According to HSE06, monoclinic WLuO₅ (space group C2/c, #15) (remark: the magnetic order is undecided) has a largest atomic moment of 0.85 μB and a magnetisation of 0.09 T.

According to r²SCAN+rVV10, rhombohedral MoPt₂P₇F₂₄ (space group R3m, #160) (remark: the magnetic order is undecided) has a largest atomic moment of 1.14 μB and a magnetisation of 0.07 T.

At the r²SCAN level, tetragonal Pt₃Pd₄Ni (space group I4/mmm, #139) shows a largest atomic moment of 1.29 μB, a magnetisation of 0.00 T, a size of the spin polarisation at Fermi level of 0.00 % and a lead of parallel spins over the best other order of -19 meV per magnetic atom.

According to r²SCAN, monoclinic Pd₇CuS₈ (space group Pm, #6) has a largest atomic moment of 0.22 μB, a magnetisation of 0.00 T, a size of the spin polarisation at Fermi level of 0.00 % and a lead of parallel spins over the best other order of -12 meV per magnetic atom.

At the r²SCAN+rVV10 level, hexagonal Ru₃Ba₂Ge₃ (space group P6₃/mcm, #193) shows a largest atomic moment of 0.65 μB, a magnetisation of 0.00 T, a size of the spin polarisation at Fermi level of 0.00 % and a lead of parallel spins over the best other order of -10 meV per magnetic atom.

At the r²SCAN level, orthorhombic Pt₁₉Ni₂₃ (space group Cmmm, #65) (remark: the magnetic order is undecided) shows a largest atomic moment of 1.01 μB, a magnetisation of 0.57 T, a size of the spin polarisation at Fermi level of 69 % and a lead of parallel spins over the best other order of 3 meV per magnetic atom.

According to r²SCAN, tetragonal Pt₄Fe (space group I4/m, #87) has a largest atomic moment of 3.46 μB, a magnetisation of 0.75 T, a size of the spin polarisation at Fermi level of 58 % and a lead of parallel spins over the best other order of 73 meV per magnetic atom.

At the r²SCAN+rVV10 level, CdIn30TcSe40S8 (space group P1) shows a largest atomic moment of 2.01 μB, a magnetisation of 0.00 T and a lead of parallel spins over the best other order of -1 meV per magnetic atom.

According to r²SCAN, monoclinic Nb₂CrAsTe₃ (space group P2₁/m, #11) (remark: the magnetic order is undecided) has a largest atomic moment of 2.97 μB, a magnetisation of 0.20 T, a size of the spin polarisation at Fermi level of 29 % and a lead of parallel spins over the best other order of 3 meV per magnetic atom.

At the r²SCAN level, orthorhombic AuAg₂₄Ca₇F₄₈ (space group Cmm2, #35) (remark: the magnetic order is undecided) shows a largest atomic moment of 0.48 μB and a magnetisation of 0.06 T.

At the r²SCAN level, cubic PdRh₆Co (space group Fm-3m, #225) shows a largest atomic moment of 2.34 μB, a magnetisation of 0.58 T, a size of the spin polarisation at Fermi level of 7 % and a lead of parallel spins over the best other order of 98.6 meV per magnetic atom.

At the r²SCAN level, triclinic Cd₁₀GdNaO₈S₄ (space group P1, #1) (remark: the magnetic order is undecided) shows a largest atomic moment of 6.82 μB.

At the r²SCAN level, orthorhombic NiFe₂Si₃ (space group P2₁2₁2₁, #19) shows a largest atomic moment of 1.23 μB, a magnetisation of 0.00 T, a size of the spin polarisation at Fermi level of 0.00 % and a lead of parallel spins over the best other order of -8 meV per magnetic atom.

At the r²SCAN level, Sr4MnRh4Cu (space group P2/m) shows a largest atomic moment of 3.71 μB, a magnetisation of 0.00 T, a size of the spin polarisation at Fermi level of 0.00 % and a lead of parallel spins over the best other order of -69 meV per magnetic atom.

According to r²SCAN, tetragonal Mo₂RuNb₂Te₄ (space group P4/m, #83) (remark: the magnetic order is undecided) has a largest atomic moment of 0.21 μB, a magnetisation of 0.02 T, a size of the spin polarisation at Fermi level of 22 % and a lead of parallel spins over the best other order of 0.0 meV per magnetic atom.

At the r²SCAN level, hexagonal Fe₃CaB₂ (space group P6/mmm, #191) shows a largest atomic moment of 2.25 μB, a magnetisation of 0.00 T, a size of the spin polarisation at Fermi level of 0.00 % and a lead of parallel spins over the best other order of -89 meV per magnetic atom.

At the HSE06 level, triclinic Cu₃Gd₁₁CeSrO₂₄ (space group P-1, #2) (remark: the magnetic order is undecided) shows a largest atomic moment of 6.87 μB, a magnetisation of 0.15 T and a lead of parallel spins over the best other order of -2 meV per magnetic atom.

According to r²SCAN+rVV10, cubic Re₆La₄O₁₉ (space group I23, #197) has a largest atomic moment of 0.35 μB, a magnetisation of 0.00 T, a size of the spin polarisation at Fermi level of 0.00 % and a lead of parallel spins over the best other order of -5 meV per magnetic atom.

At the r²SCAN level, Ti8O15 (space group C2/m) (remark: the magnetic order is undecided) shows a largest atomic moment of 0.27 μB, a magnetisation of 0.03 T, a size of the spin polarisation at Fermi level of 44 % and a lead of parallel spins over the best other order of 0.0 meV per magnetic atom.

According to r²SCAN, orthorhombic CoCrB (space group Pnma, #62) has a largest atomic moment of 1.94 μB, a magnetisation of 0.00 T, a size of the spin polarisation at Fermi level of 0.00 % and a lead of parallel spins over the best other order of -141 meV per magnetic atom.

According to r²SCAN, triclinic MoFe₇P₈Se₈ (space group P1, #1) (remark: the magnetic order is undecided) has a largest atomic moment of 0.92 μB, a magnetisation of 0.06 T and a lead of parallel spins over the best other order of 0.0 meV per magnetic atom.

At the r²SCAN level, orthorhombic Ga₃Co₄Ta (space group Pmmn, #59) shows a largest atomic moment of 0.90 μB, a magnetisation of 0.31 T, a size of the spin polarisation at Fermi level of 20 % and a lead of parallel spins over the best other order of 15 meV per magnetic atom.

According to r²SCAN+U+rVV10, trigonal Mn₃H₄As₂O₈ (space group P-3, #147) (remark: the magnetic order is undecided) has a largest atomic moment of 4.30 μB, a magnetisation of 0.29 T and a lead of parallel spins over the best other order of -7 meV per magnetic atom.

At the r²SCAN level, Fe2Pd5Au2 (space group C2/m) shows a largest atomic moment of 3.41 μB, a magnetisation of 0.68 T, a size of the spin polarisation at Fermi level of 42 % and a lead of parallel spins over the best other order of 7.2 meV per magnetic atom.

At the r²SCAN level, orthorhombic Sn₁₁Pd₁₂ZrLa₁₂ (space group Amm2, #38) shows a largest atomic moment of 0.15 μB, a magnetisation of 0.01 T, a size of the spin polarisation at Fermi level of 7 % and a lead of parallel spins over the best other order of 13 meV per magnetic atom.

According to r²SCAN+U, cubic Cu₃Ba₄O₆Se (space group Im-3m, #229) has a largest atomic moment of 0.53 μB, a magnetisation of 0.00 T and a lead of parallel spins over the best other order of -140 meV per magnetic atom.

At the r²SCAN+rVV10 level, Ni3Te (space group P63/mmc) (remark: the magnetic order is undecided) shows a largest atomic moment of 0.26 μB, a magnetisation of 0.18 T, a size of the spin polarisation at Fermi level of 42 % and a lead of parallel spins over the best other order of 4 meV per magnetic atom.

According to r²SCAN, tetragonal Fe₂ScGe (space group I4/mmm, #139) has a largest atomic moment of 2.80 μB, a magnetisation of 0.96 T, a size of the spin polarisation at Fermi level of 78 % and a lead of parallel spins over the best other order of 14 meV per magnetic atom.

According to HSEsol, triclinic CuGdGe₂₄Si₃₂P₅H (space group P1, #1) (remark: the magnetic order is undecided) has a largest atomic moment of 6.84 μB and a magnetisation of 0.06 T.

According to r²SCAN+rVV10, monoclinic VLiO₂ (space group Cm, #8) (remark: the magnetic order is undecided) has a largest atomic moment of 0.71 μB and a magnetisation of 0.00 T.

At the r²SCAN level, monoclinic Cu₃AgO₄ (space group P2/m, #10) shows a largest atomic moment of 0.49 μB, a magnetisation of 0.00 T, a size of the spin polarisation at Fermi level of 0.00 % and a lead of parallel spins over the best other order of -30 meV per magnetic atom.

According to r²SCAN, tetragonal MnMoZr₂Ge₂ (space group P-4m2, #115) has a largest atomic moment of 3.38 μB, a magnetisation of 0.00 T, a size of the spin polarisation at Fermi level of 0.00 % and a lead of parallel spins over the best other order of -12 meV per magnetic atom.